First-principles data

Calculations on the (110) surface of CsCl-type CoSi (space group Pm-3m) (9.7 Å film) with LDA (remark: doubtful: it includes the strain energy of another functional's geometry) yield a surface energy γ of 1.27 J/m2. With PET-OMat-S+D3(BJ) (machine-learned potential), we obtain for Ga2TeSe (space group P-3m1, #164) a second-order elastic constant C44 of 8.97 GPa. Calculations on the (110) ZB gallium monoarsenide surface (18.1 Å thick film) with Tersoff (force field) yield a surface energy γ of 0.92 J/m2. Experiment gives the (110) surface of GaAs (F-43m) a surface energy of 0.76 J/m² (single crystal, (110) face, double cantilever beam). Calculations on a neutral H interstitial defect (H_i) in NbMoS4 (space group P-6m2, #187) (24-atom supercell, elemental reference states) with LDA (remark: doubtful: it includes the strain energy of another functional's geometry) yield a formation energy E_f of -0.79 eV.